Formula; Space group; Theory; Result
tetragonal Ni2CaGe2; I4/mmm; r2SCAN; "density 6.15 g/cm³; energy above competing phases -43 meV/atom; cohesive energy 4.39 eV/atom; states at Fermi level 0.58 per eV per atom"
YMgPd2; Fm-3m; r2SCAN; "width of the hyperbolic range of photon energy 0.00 eV; chroma C* 21; lightness L* 77; redness a* -4; yellowness b* 21; least plasma energy over polarisations 6.30 eV"
rhombohedral AgNa2AsCl6; R3; r2SCAN+rVV10; "largest coupling of a longitudinal thickness vibration 0.6 %; largest longitudinal piezoelectric strain coefficient 11.0 pC/N; largest longitudinal piezoelectric stress coefficient 0.18 C/m²; largest longitudinal piezoelectric voltage coefficient 87.0 mV m/N; hydrostatic piezoelectric coefficient 4.2 pC/N; largest piezoelectric shear coefficient 23.3 pC/N"
monoclinic ScYK2O4; C2/m; HSE06; theoretical band gap 5.40 eV
rhombohedral Y2P; R-3m; r2SCAN; formation energy -1.19 eV/atom
rhombohedral MgNaCl3; R3c; r2SCAN+rVV10; "largest coupling of a longitudinal thickness vibration 1.5 %; largest longitudinal piezoelectric strain coefficient 7.1 pC/N; largest longitudinal piezoelectric stress coefficient 0.25 C/m²; largest transverse coefficient e31,f of a clamped film 0.20 C/m²; largest longitudinal piezoelectric voltage coefficient 101.3 mV m/N; largest harvesting figure e31,f²/ε 0.6 GPa"
monoclinic SnI2Cl6; Cm; HSE06; theoretical least direct gap 2.96 eV
trigonal Be2Ni3Si4; P-3m1; r2SCAN; net magnetic moment 0.00 μB/atom